First-principles data

transition-state theory on PBEsol predicts that a single adatom of Zr at a step of type A (square microfacet) on Rh(111) (remark: the same calculation in r2SCAN+rVV10 missed its lab check on barriers) has a hopping rate per path along the step edge, at its foot, at 25 °C of 680000 s⁻¹, a hopping rate per path along the step edge, at its foot, at 100 °C of 1.4e+07 s⁻¹, a hopping rate per path along the step edge, at its foot, at 250 °C of 4.7e+08 s⁻¹ and a hopping rate per path along the step edge, at its foot, at 400 °C of 3.3e+09 s⁻¹.